At the ωB97M-V//r2SCAN+rVV10 level, the ligand transfer F* + SiCl(CH3)3 → Cl* + SiF(CH3)3, which hands Cl to a top Sc atom (originally bonded to 5 F) on ScF3(100), fivefold site (1.62 nm² surface cell) (remark: not checked against measurements) shows an adsorption energy before reaction (negative if bound) of -1.09 eV, a reaction energy (from the separated reactants to the separated products) of -0.39 eV, a reaction energy (from the separated reactants to the adsorbed products, before desorption) of -1.25 eV and a desorption energy of the gaseous product of 0.85 eV.
At the rev-vdW-DF2//r2SCAN+rVV10 level, the reaction H2O → OH* + H* (dissociative adsorption) on unpassivated Ta(110) surface (1.23 nm² surface cell) (remark: not checked against measurements) shows an adsorption energy before reaction (negative if bound) of -0.68 eV and a reaction energy (from the separated reactants to the product) of -3.01 eV.
At the rev-vdW-DF2//r2SCAN+rVV10 level, the reaction O-H* + SiMe2(OMe)2 → O-SiMe2(OMe)* + MeOH (first ligand exchange) on α-cristobalite SiO2(101) with 4.9 single silanols per nm² (1.63 nm² cell) (remark: not checked against measurements) shows an adsorption energy before reaction (negative if bound) of -0.92 eV, a reaction energy (from the separated reactants to the separated products) of -0.44 eV, a reaction energy (from the separated reactants to the separated products, at the best site found) of -0.63 eV, a reaction energy (from the separated reactants to the adsorbed products, before desorption) of -1.07 eV and a desorption energy of the gaseous product of 0.63 eV.
At the rev-vdW-DF2//r2SCAN+rVV10 level, the etch step (*N)(*O)2Si(OH) + H2O(g) → (*O)2Si(OH)2 + *NH (H2O breaking the Si-N back bond, with a neighbouring group of the surface as the proton's relay) on a-Si2N2O (1.7 NH2 nm⁻², 3.4 OH nm⁻², 3.4 NH nm⁻²) (surface Si with pre-reaction bonds to O of 1.62, 1.63 and 1.63 Å and to N of 1.71 Å, of which the 1.71 Å one breaks, lateral cell area 1.18 nm²) (remark: not checked against measurements; one patch of a glass that a learned potential made; one site of one small amorphous model; the surface is metastable, as it has a lower form) shows an adsorption energy before reaction (negative if bound) of -0.95 eV.
At the rev-vdW-DF2//r2SCAN+rVV10 level, the reaction SiF4(g) → SiF3* + F* (dissociative adsorption; SiF3 goes to the C atom and F to the Si atom) at an atom of a step's edge and the lower terrace's nearest (bare C and bare Si) on otherwise H-covered 4H-SiC(0001) with bilayer steps (2.62 nm² cell) (remark: not checked against measurements) shows an adsorption energy before reaction (negative if bound) of -0.21 eV and a reaction energy (from the separated reactants to the product) of -3.14 eV.
According to HSE06-D3(BJ)//r2SCAN+rVV10 with a ωB97M-V cluster correction, the etch step (*Ge)2(*GeH)GeH + H2O(g) → (*Ge)2GeH(OH) + *GeH2 (H2O breaking the Ge-Ge dimer bond) on Ge(100)-(2×1):H with one H per dimer atom (1.28 nm² surface cell) (remark: not checked against measurements) has an adsorption energy before reaction (negative if bound) of -0.23 eV.
At the rev-vdW-DF2//r2SCAN+rVV10 level, the ligand transfer F* + AlCl(CH3)2 → Cl* + AlF(CH3)2, which hands Cl to a top Zr atom (originally bonded to 6 F) on (-111) crystal plane of beta-phase ZrF4, as a surface (1.80 nm² surface cell) (remark: not checked against measurements) shows an adsorption energy before reaction (negative if bound) of -1.05 eV, a reaction energy (from the separated reactants to the separated products) of 0.05 eV, a reaction energy (from the separated reactants to the adsorbed products, before desorption) of -1.11 eV and a desorption energy of the gaseous product of 1.16 eV.
At the RPBE//r2SCAN+rVV10 level, the reaction CBr4(g) → CBr3* + Br* (dissociative adsorption; CBr3 goes to the P atom and Br to the In atom) at two bonded surface atoms (bare In and bare P) on clean InP(111)A-2×2 (1.80 nm² cell) (remark: not checked against measurements) shows an adsorption energy before reaction (negative if bound) of 0.23 eV and a reaction energy (from the separated reactants to the product) of -0.05 eV.
According to HSE06-D3(BJ)//r2SCAN+rVV10, the etch step *YF2 + HF(g) → *YF2-F + H (on 1 O) (HF splitting its H-F bond) on fluorinated bixbyite Y2O3(111), with 9.3 F per nm² (at a site with one Y that starts bonded to O at 2.20, O at 2.22, O at 2.28, O at 2.33, F at 2.29 and F at 2.38 Å, 1.94 nm² cell) (remark: not checked against measurements; the surface has many forms, and lower ones may exist) has an adsorption energy before reaction (negative if bound) of -0.80 eV and a reaction energy (from the separated reactants to the product) of -1.53 eV.
According to ωB97M-V//r2SCAN+rVV10, the etch step (*GeH)(*Si)2Si(OH) + HCl(g) → (*GeH)(*Si)SiCl(OH) + *SiH (HCl breaking the Si-Si back bond) on Si0.5Ge0.5(100) surface whose Si–Ge dimers bear OH on the Si end and H on the Ge end, on alternate sides of the row (initial Si coordination: O at 1.66, Si at 2.35, Si at 2.37, Ge at 2.47 Å, lateral cell area 1.22 nm²) (remark: not checked against measurements; one random arrangement of the alloy) has an adsorption energy before reaction (negative if bound) of -0.42 eV and a reaction energy (from the separated reactants to the product) of -0.75 eV.
At the r2SCAN+rVV10 level, the reaction H2(g) + Cl* → H* + HCl(g) (exchange with a surface group; the molecule's H atom bonds to the surface group's Cl atom, and the rest of the molecule stays on the surface) at a surface Ga atom on otherwise clean GaP(110) (an adjacent P capped with H, A_cell = 1.25 nm²) (remark: not checked against measurements; includes a rearrangement of the surface; that state lies past the path's highest saddle) shows an adsorption energy before reaction (negative if bound) of -0.14 eV.
At the rev-vdW-DF2//r2SCAN+rVV10 level, the etch step SF6(g) → F (on 1 Ga) + SF5 (on 1 N) (SF6 breaking its S-F bond) on bare GaN(10-10) slab (0.99 nm² surface cell) (remark: not checked against measurements) shows an adsorption energy before reaction (negative if bound) of -0.23 eV and a reaction energy (from the separated reactants to the product) of -2.09 eV.
At the RPBE//r2SCAN+rVV10 level, the etch step FNO(g) → F (held as an anion, near the surface but with no covalent bond to it) + NO (near the surface, with no covalent bond to it), with none of the surface's bonds parted, where the NO is held as a cation (the first reaction of FNO near the Si-Si back bond of (*Si)2(*SiCl)SiCl) on Si(100)-(2×1), with one Cl on each dimer atom (1.18 nm² cell) (remark: not checked against measurements) shows an adsorption energy before reaction (negative if bound) of 0.60 eV and a reaction energy (from the separated reactants to the product) of 0.56 eV.
At the rev-vdW-DF2//r2SCAN+rVV10 level, the reaction O-InMe2* + OH → O-InMe(OH)* + Me (ligand's substitution by a radical; following O-H* + InMe3 → O-InMe2* + CH4; the grafted In is bonded to one O and one OH of the surface) on hydroxylated bixbyite In2O3(111), OH_br density = 3.4 nm⁻² (br = bridging) (1.78 nm² surface cell) (remark: not checked against measurements; the surface has already gained unpaired spins) shows an adsorption energy before reaction (negative if bound) of -1.48 eV.
At the HSE06-D3(BJ)//r2SCAN+rVV10 level, the reaction SiH4(g) → SiH3* + H* (dissociative adsorption; SiH3 goes to the As atom and H to the Ga atom) at two top atoms that face each other across a trough (bare Ga and bare As) on bare GaAs(110) (1.35 nm² surface cell) (remark: not checked against measurements) shows an adsorption energy before reaction (negative if bound) of -0.47 eV and a reaction energy (from the separated reactants to the product) of -0.42 eV.
According to RPBE//r2SCAN+rVV10, the reaction O-SnBr3* + H2O → O-SnBr2(OH)* + HBr (co-reactant's ligand exchange; following O-H* + SnBr4 → O-SnBr3* + HBr; the grafted Sn is bonded to one O and two OH of the surface) on β-Ga2O3(010), hydroxylated, terminal OH 5.8 nm⁻², bridging OH 5.8 nm⁻² (1.37 nm² surface cell) (remark: not checked against measurements) has an adsorption energy before reaction (negative if bound) of -0.15 eV, a reaction energy (from the separated reactants to the separated products) of 0.61 eV and a reaction energy (from the separated reactants to the separated products, at the best site found) of 0.37 eV.